Computed values

| compound | symmetry | method | result |
|---|---|---|---|
| Al7PAs6 | R3m | PET-MAD-S 1.6 (machine-learned potential) | C44 35.64 GPa; polycrystalline Poisson's ratio ν (Hill average) 0.256; empirical-model Hv 6.124 GPa; polycrystalline P-wave velocity 5.927 km/s; speed of sound (shear waves, polycrystal) 3.395 km/s; elastic-constant Debye temperature T_D 397.4 K |
| MgB2Te4 | I4/m | SevenNet-l3i5 (machine-learned potential) | C44 10.33 GPa; polycrystalline Poisson's ratio ν (Hill average) 0.285; polycrystalline P-wave velocity 3.026 km/s; speed of sound (shear waves, polycrystal) 1.659 km/s; elastic-constant Debye temperature T_D 181.4 K |
| Ta2Cr3 | I4/mmm | SevenNet-0 (machine-learned potential) | C44 8.28 GPa; polycrystalline Poisson's ratio ν (Hill average) 0.454 |
| HfAgZn2 | Fm-3m | HSE06 | C44 60.33 GPa; polycrystalline Poisson's ratio ν (Hill average) 0.334; polycrystalline P-wave velocity 3.932 km/s; speed of sound (shear waves, polycrystal) 1.962 km/s; elastic-constant Debye temperature T_D 256.2 K |